Simulation summary

Ni2Cu3(10-11) surface (space group R-3m) (4.4 Å film) was studied in MEAM (force field), where its γ_surf equals 1.6 J/m2.
Na6ZnSn2(010) surface (space group C2/m) (8.1 Å film) was studied in PBEsol, where its γ_surf equals 0.4 J/m2.